Calculated properties

1. Te in Pm-3m, at 3 GPa: DFT-HSE06 N(E) within ~0.2 eV of E$_{F}$ 0.443 states/eV per atom, ⟨v$_{F}$⟩ 19.19 10⁵ m/s